Computed values

At the r2SCAN+rVV10 level, downeyite (selenium dioxide) shows a shear modulus G of 15 GPa and an elastic modulus of 38 GPa.

According to r²SCAN, full-Heusler Co2MnGa has a shear modulus G of 103 GPa and an elastic modulus of 261 GPa.

At the r²SCAN level, cubic LiSr4B3N6 (Im-3m) shows a shear modulus G of 43 GPa and an elastic modulus of 109 GPa.

According to r²SCAN, trigonal ZrCrAs2 (P-3m1) has a shear modulus G of 70 GPa and an elastic modulus of 173 GPa.

According to r2SCAN+U+rVV10, Magnéli phase V6O11 has a shear modulus G of 98 GPa and an elastic modulus of 254 GPa.

According to r²SCAN, orthorhombic Mg2TeO5 (Cmcm) has a shear modulus G of 67 GPa and an elastic modulus of 172 GPa.

According to r2SCAN+rVV10, cubic Al8BiAs7 (F-43m) has a shear modulus G of 41 GPa and an elastic modulus of 104 GPa.

At the r2SCAN+rVV10 level, cubic ordered Mg0.75Hg0.25Te (P-43m) shows a shear modulus G of 13 GPa and an elastic modulus of 35 GPa.

At the GGA-PBEsol level, tetragonal HfVGe (I4/mmm) shows a shear modulus G of 78 GPa and an elastic modulus of 203 GPa.

According to r2SCAN+rVV10, orthorhombic K2BiF5 (potassium pentafluorobismuthate(III)) (Pnma) has a shear modulus G of 15 GPa and an elastic modulus of 39 GPa.

At the r²SCAN level, tetragonal LiBeAs (P4/nmm) shows a shear modulus G of 38 GPa and an elastic modulus of 92 GPa.

According to r2SCAN+U, rhombohedral Mg8Mn3O11 (R-3m) has a shear modulus G of 110 GPa and an elastic modulus of 270 GPa.

At the r²SCAN level, rhombohedral Hf5Ga2C3 (R-3m) shows a shear modulus G of 122 GPa and an elastic modulus of 292 GPa.

According to r2SCAN+rVV10, rhombohedral Rb3(CO3)F (R-3c) has a shear modulus G of 14 GPa and an elastic modulus of 36 GPa.

At the r2SCAN+rVV10 level, orthorhombic KLa2CuSe4 (Cmcm) shows a shear modulus G of 22 GPa and an elastic modulus of 57 GPa.

According to r²SCAN, monoclinic MnFe6Al3 (P2_1/m) has a shear modulus G of 67 GPa and an elastic modulus of 171 GPa.

At the r2SCAN+rVV10 level, orthorhombic CaPb3Se4 (Cmmm) shows a shear modulus G of 30.4 GPa and an elastic modulus of 77 GPa.

According to r2SCAN+U, monoclinic MoO(PO4) (Cc) has a shear modulus G of 45 GPa and an elastic modulus of 111 GPa.

At the r²SCAN level, orthorhombic MgPt3O6 (Cmmm) shows a shear modulus G of 78 GPa and an elastic modulus of 209 GPa.

At the r2SCAN+rVV10 level, tetragonal Cs2CaBr4 (I4/mmm) shows a shear modulus G of 7 GPa and an elastic modulus of 19 GPa.

At the r2SCAN+rVV10 level, CsK(OH)2 (P21) shows a shear modulus G of 14 GPa and an elastic modulus of 35 GPa.

According to r²SCAN, tetragonal HfMn2Ga5 (I4/mmm) has a shear modulus G of 69 GPa and an elastic modulus of 168 GPa.

At the r2SCAN+rVV10 level, orthorhombic Ba4Ti3O10 (Fmm2) shows a shear modulus G of 60 GPa and an elastic modulus of 153 GPa.

According to r2SCAN+rVV10, monoclinic Te3Se (C2/m) has a shear modulus G of 9 GPa and an elastic modulus of 25 GPa.